Simulation summary

r²SCAN predicts that Sr5Rh2Bi (I4/mcm) has a modulus of rigidity (G) of 18 GPa and a Young's modulus of 44 GPa.
r²SCAN predicts that beta-Si3N4(11-20) surface (P63/m) has an ionisation energy of 5.2 eV.
r²SCAN gives LuHf2ZrC2N2 (Pmma) a mean atomic volume of 13 Å^3/atom.
r2SCAN+U gives the (22-1) face of johannsenite (CaMnSi2O6) a surface energy per unit area of 1.1 J/m2.
r2SCAN+rVV10 gives ZrTiFeNiSb2 (R3m) a net magnetic moment μ of 0.0 μB per atom.
r2SCAN+rVV10 gives K2PbSnBr2Cl4(-112) surface (P1) a surface energy per unit area of 0.2 J/m2.
rev-vdW-DF2 predicts that InSe (R-3m) has a mean atomic volume of 32 Å^3/atom.
HSE gives GaAl3Sb4 (R3m) a calculated band gap of 1.3 eV.
r²SCAN predicts that Ra4CuAsS3(10-16) surface (P-3m1) has a surface energy per unit area of 0.4 J/m2.
HSE predicts that Cs2Zn2HfSeS4 (C2/c) has a calculated band gap of 1.5 eV.
r2SCAN+rVV10 gives Nb2Mo2O11(010) surface (Imm2) an E_vac − E_VBM (semilocal DFT) of 8.64 eV and an EA (semi-local DFT) of 6.49 eV.
r²SCAN predicts that InNbO3 (R-3) has a high-frequency dielectric constant ε_∞ (r2SCAN) of 6.42.
r²SCAN gives LaCuTeSe (P3m1) a high-frequency dielectric constant ε_∞ (r2SCAN) of 9.20.
r2SCAN+rVV10, against HSE06's band edges gives the point defect Na_Cd in Cd2ZnBeS4 (I-4) an acceptor transition level of the dopant relative to the valence-band maximum of 0.47 eV and a trap depth of the deepest defect level, relative to the nearest band edge of 0.47 eV.
r²SCAN predicts that NiGaGe (R-3m) has a calculated band gap of 0.0 eV.
r²SCAN gives Zr3Ge2N2 (R-3m) a net magnetic moment μ of 0.0 μB per atom.